Q: What does r²SCAN give for cubic Ni7Mn4Ge6 (Im-3m, No. 229)?
A: The crystal density is 7.90 g cm⁻³, the E_hull (compound itself excluded from the hull) is 28 meV atom⁻¹, the crystal binding energy relative to isolated atoms is 4.33 eV/atom and the DOS at the Fermi level is 0.37 per eV per atom.